First-principles data

A neutral Ti vacancy (site 2 of 3) in Ti5TaC5 (P-1) (33-atom cell) was studied in r²SCAN, where its average outward relaxation of the first-neighbor shell around the defect equals 0.069 angstrom and its max. displacement of host atoms equals 0.101 angstrom. A neutral Ag self-interstitial in MgY2Ag (Fm-3m) (32-atom cell) was studied in HSE06, where its electronic density of states near the Fermi level (within about 0.4 eV) equals 0.680 states/eV per atom. Cu substituting for Mn in MnPtNi2 (I-4m2) (1 in 8) was studied in PBEsol (remark: doubtful), where its net μ_spin per cell equals 0.939 Bohr magnetons. Within r²SCAN+D3(BJ), a neutral Cu interstitial defect in VPt2Se4Te2 (C2/m) (27-atom cell) is found to have a max. displacement of host atoms of 0.290 angstrom. A Sn substitutional on In in Au3Ag7In2 (P2/m) (1 in 4) was studied in r²SCAN+SOC (remark: doubtful: it includes the strain energy of another functional's geometry), where its energy of substitution equals 0.3 eV. A neutral Ca vacancy in Rb4CaBr6 (R-3c) (44-atom cell) was studied in HSE06, where its net μ_spin per cell equals 2 Bohr magnetons. The (110) face of TaNbCo (Fmmm) (6.4 Å film) was studied in r²SCAN, where its nearest-neighbor distance averaged over all atoms equals 2.491 angstrom, its film thickness (nucleus to nucleus) equals 5.279 angstrom and its shortest interatomic contact equals 2.425 angstrom. Within PBEsol, Cs7NaTe8 (Cm) is found to have an E_form of -0.8 eV atom⁻¹.